According to optB88-vdW, the (10-10) surface of Y2Rh3Si [P63/mmc] (9.5 Å film) has a work function Φ of 3.40 eV.